DFT results

## AgBr₃K₂ (space group P3̄m1)
LDA results
θD from elastic constants: 172.2 K

## AlCu (space group R3̄m)
PBE results
remark: doubtful
electronic density of states near the Fermi level (within about 0.2 eV): 0.291 states/eV per atom
average vF: 8.450 10⁵ m/s